Simulation summary

crystal & space group & case & functional & ⁶⁹Ga quadrupole coupling constant [MHz] & η & atomic spin population (Voronoi partitioning) [electrons] & integrated s spin density inside the atomic PAW sphere [electrons] & l = 1 component of the spin population in the atom's PAW sphere [electrons] & Nd↑ − Nd↓ in the atom's PAW sphere [electrons] \\
\hline
wurtzite GaN & P63mc & Sr on Ga's site, charge +1, spin 1, about Cs symmetry, nucleus: Ga with 4 N at 1.91 to 1.96 Å, 1.96 Å from the atom with the most spin, mean of 2 alike & HSE06 & 22.1 & 0.62 & -0.008 & -0.005 & -0.012 & 0.007 \\